Simulation summary

Formula  Symmetry  Functional  Calculated E_gap (HOMO-LUMO) [eV]  Calculated largest energy gap near the Fermi level [eV]
orthorhombic CuLuO3  Pnma, #62  DFT-PBEsol  0.170  0.220